Computed values

r2SCAN meta-GGA run on ZrCu4Al8 (space group I4/mmm) finished: ρ_calc = 4.96 g/cm3, cohesive energy per atom = 4.14 eV atom⁻¹, density of states at the Fermi level = 0.27 per eV per atom
r2SCAN meta-GGA run on LaScCu2 (space group P4/mmm), (110) surface plane finished: E_vac − E_F = 3.00 eV